First-principles data

r2SCAN+rVV10 run on Ta (110)/SnO2 (100) stack (remark: this method failed a lab check: work of separation) finished: work of separation = 4.76 J/m²
r2SCAN+rVV10 run on Xe (100)/K2PtCl4 (001) stack finished: work of separation = 0.114 J/m², shortest distance across = 3.60 Å, interface dipole = 0.261 eV